According to rVV10, a 2D slab of CdI2-type FeI$_2$ (2 layers) has a density of states within about 0.2 eV of the Fermi level of 1.140 states/eV per atom, a spin polarisation near the Fermi level of -97.51 % and a largest spin moment on one atom of 3.382 μB.
At the PBEsol level, B20 RuGe shows a volume of 14.1 Å³/atom.
At the HSE06@PBE level, the (010) surface of Ga2Al2P3As (space group Cm) (3.9 Å film) shows an electron affinity of 3.47 eV.
At the PET-MAD-S 1.6 (machine-learned potential) level, Nb2W2Mo (space group C2/m) shows an energy of formation of -0.04 eV/atom.
According to PBE, substitutional germanium on the indium site (site 2 of 3) in In$_3$AlO$_6$ (space group R3) (1 in 12) has a lattice constant a of 5.358 Å, a lattice constant c of 14.36 Å, a mean distance from the doped site to its 6 nearest neighbours of 1.988 Å and a change in volume per atom of -0.539 %.
At the PBEsol level, the (001) surface of PdSn4 (space group Ccce) (6.4 Å film) shows a density of states within about 0.2 eV of the Fermi level of 0.479 states/eV per atom.
According to PBEsol, neutral molybdenum on the selenium site in a sheet of MoSSe (36-atom cell) has a theoretical widest gap near the Fermi level of 0.564 eV and a theoretical gap between filled and empty levels of 0.200 eV.
According to LDA, Hg$_9$Zn$_9$P$_2$S$_{16}$ (space group Cm) (close pair) (remark: doubtful: it includes the strain energy of another functional's geometry) has an interaction energy of the pair (negative for attraction) of 0.258 eV.
At the PBEsol level, the (111) surface of antifluorite Li2S (space group Fm-3m) (6.6 Å film) shows an electron affinity of 1.21 eV.
According to PBE, WGeSi (space group P4/mmm) has a density of states within about 0.4 eV of the Fermi level of 0.203 states/eV per atom.
According to r2SCAN, the (10-10) facet of Hg$_3$Zn$_2$CdS$_3$Se$_3$ (space group P31m) (18.5 Å film) has a surface energy of 0.27 J/m2.
At the PBE level, substitutional carbon on the nitrogen site (next to 6 Mo) in Mo$_3$CrN$_4$ (space group P-6m2) (1 in 16) (remark: doubtful) shows a density of states within about 0.4 eV of the Fermi level of 0.537 states/eV per atom.
At the PBE level, substitutional cadmium on the gallium site (site 3 of 6) in Ga$_3$P$_2$Sb (space group P3m1) (5.56% Cd) shows a lattice constant a of 4.035 Å, a lattice constant c of 20.30 Å, a mean distance from the doped site to its 4 nearest neighbours of 2.579 Å and a change in volume per atom of 0.568 %.
According to PBE, a slab cut parallel to the (11-20) plane of HfWC (about 8 Å thick, with Zr for the outermost Hf) has a theoretical band gap of 0.00 eV.
At the PBEsol level, HgZnS$_2$ (space group P3m1) shows a lattice constant a of 3.948 Å and a lattice constant c of 6.576 Å.
At the LDA level, Ge$_2$Sb$_2$Se$_2$S$_3$ (space group Cm) shows a density of 5.178 g/cm³, a mean distance to the nearest neighbour of 2.567 Å, a lattice constant a of 12.21 Å, a lattice constant b of 5.470 Å, a lattice constant c of 8.611 Å and a β of the conventional cell of 134.2 °.
At the optB88-vdW level, a 2D slab of Sn$_3$S$_2$Se$_4$ (space group Cm) (1 layer) (remark: doubtful: it includes the strain energy of another functional's geometry) shows an energy of formation of -0.31 eV/atom.
According to PET-MAD-S 1.6 (machine-learned potential), Ge$_3$CSi$_{12}$ (space group R3) has an energy of formation of 0.30 eV/atom.
At the HSE03 level, a 2D slab of WSSe (space group P3m1) (1 layer) (remark: doubtful) shows an electron affinity of 4.05 eV.
At the PBE+D3 level, the (110) facet of 3C-AlN (15.6 Å film) (remark: doubtful: it includes the strain energy of another functional's geometry) shows a surface energy of 2.59 J/m2.
At the MACE-MPA-0 (machine-learned potential) level, GeSi3O8 (space group Immm) shows an energy of formation of -2.52 eV/atom.
According to PBE0, HfSSe (space group P-3m1) has a theoretical widest gap near the Fermi level of 1.926 eV and a theoretical gap between filled and empty levels of 1.926 eV.
According to r2SCAN, Zn substituting for Ga (site 2 of 3) in Ga5InN6 (space group R3) (20% Zn) (remark: doubtful) has a net spin moment of the cell of 0.136 μB and a largest spin moment on one atom of 0.031 μB.
According to r²SCAN+rVV10, substitutional oxygen on the nitrogen site (next to 6 Sc) in Sc$_2$InN$_3$ (space group P-3m1) (1 in 12) has a substitution energy of -2.34 eV.
According to RPBE, the (010) facet of Al$_2$GaAs$_3$ (space group Imm2) (6.1 Å film) has a theoretical smallest direct gap of 0.722 eV.
According to rev-vdW-DF2, Al$_3$InSb$_3$N (space group R3m) has an energy of formation of -0.14 eV/atom.
At the PBE level, the (10-10) facet of TiTaN$_2$ (space group P-3m1) (12.7 Å film) shows a mean distance to the nearest neighbour of 2.139 Å, a distance between the film's outermost nuclei of 11.41 Å and a shortest distance between two atoms of 2.022 Å.
At the TPSS level, Ba$_3$Zr$_2$SnO$_9$ (space group Cmmm) (remark: doubtful: it includes the strain energy of another functional's geometry) shows an energy of formation of -3.04 eV/atom.
At the PBE level, substitutional silicon on the nitrogen site (site 6 of 6) in In$_2$GaAl$_3$N$_6$ (space group P3m1) (1 in 18) shows a net spin moment of the cell of 1 μB and a largest spin moment on one atom of 0.220 μB.
At the PBE level, the (11-20) facet of AgBiAsI (space group P3m1) (6.4 Å film) shows a theoretical band gap of 0.00 eV.
At the rSCAN level, the (111) facet of cubic Mg$_2$Ge (3.7 Å film) shows an ionization energy of 3.70 eV.
At the HSE06@PBE level, the (010) facet of In$_3$Al$_2$P$_4$Sb (space group Cm) (6.2 Å film) shows a theoretical band gap of 1.11 eV.